| Compound | Case | Theory | Remark | Result |
|---|---|---|---|---|
| Si dangling bond with three N back-bonds plus an added S atom near the interface between SiO$_2$ and Si$_3$N$_4$ | 6.8 Å into the amorphous Si3N4 from interface 1 | HSE06 | one site in one model; one charge is only metastable; the glass itself may hold the carrier; a lower structure may be missing; the passivant also bonds to other atoms; its rebonding leaves an atom further out short of a bond; this method missed its lab check | defect level (+2/+1) above E$_V$ of a-Si$_3$N$_4$ -0.25 eV |
| H interstitial near the amorphous Al$_2$O$_3$/amorphous Si$_3$N$_4$ interface | 4.0 Å into the amorphous Si3N4 from interface 2, bonded to 1 N at charge +1, bonded to 1 N at charge -1 | r²SCAN | one site in one model; the H stays a proton, with its electrons on the stack's own atoms; the same calculation in HSE06 missed its lab check | defect level (+1/-1) above E$_V$ of a-Si$_3$N$_4$ 2.15 eV |